Simulation summary

Calculations on the strontium molybdenum oxide Sr₃MoO₆ (P2₁/c) with DFT (r2SCAN) yield a crystallographic density Dx of 5.21 g/cm3, a decomposition energy (negative if stable) of 12 meV per atom and an atomization energy per atom of 5.67 eV/atom.
With DD-r2SCANH with spin-orbit coupling, we obtain for the barium tin fluoride BaSnF₆ (R-3) a calculated band-gap energy of 11.19 eV.
With Boltzmann equation in r2SCAN, we obtain for cubic FOY (F-43m) (temperature: 300, grain: 20) a direction-averaged lattice contribution to the thermal conductivity at room temperature from Boltzmann transport theory at the r2SCAN level of 13.74 W m-1 K-1, a lattice thermal conductivity along the least conductive direction at room temperature (BTE, r2SCAN) of 13.74 W m-1 K-1, a ratio of largest to smallest principal lattice thermal conductivity at room temperature from the phonon Boltzmann equation at the r²SCAN level of 1.00, an average relative linewidth ⟨Γ/ω⟩ at room temperature from the r2SCAN phonon Boltzmann equation of 2.40 %, a r2SCAN BTE coherent share of κ_lat at room temperature of 3.00 % and a direction-averaged κL (r2SCAN, 300 K, 20 nm grains) of 6.6 W m-1 K-1.
With DFT (r2SCAN), we obtain for BaRu2O8 (C2/m) an incompressibility of 31 GPa.
Calculations on the silver selenide AgSe (Pa-3) (carriers: holes) with PBEsol, with the gap widened to HSE06's yield an ion-clamped dielectric constant (Eg increased to the HSE06 value) of 8.9 and a static dielectric constant ε0 with a scissor correction to the HSE06 gap of 10.4.
With DFT (r2SCAN), we obtain for the beryllium arsenide Be₃As₂ (P4₂/nmc) (temperature: 300) a r2SCAN BTE lattice thermal conductivity along c at room temperature of 8.26 W m-1 K-1.
With r2SCAN+rVV10, we obtain for NaBi3S4 (Pm-3m) a crystallographic density Dx of 6.66 g/cm3, an atomization energy per atom of 3.11 eV/atom and a DOS at EF of 0.56 per eV per atom.
Calculations on the (10-14) facet of chromium technetium carbide Cr₃Tc₂C₄ (R3m) (no spin) with DFT (r2SCAN) yield a surface formation energy of 3.12 J/m².
With hybrid DFT (HSE06), we obtain for the potassium molybdenum oxide KMo₂O₄ (P-1) a calculated band-gap energy of 1.34 eV.
Calculations on 2H-MoS₂ (P6₃/mmc) with hybrid DFT (HSE06) yield a calculated Eg (direct) of 2.08 eV and a calculated Eg^SOC of 1.46 eV.
With r2SCAN+rVV10, we obtain for ordered Mg₀.₅Cd₀.₅In (P4/mmm) a largest principal value of the plasma frequency tensor of 9.72 eV.
With DFT (r2SCAN), we obtain for B₂C₁₄Ca (Pm) an incompressibility of 125 GPa.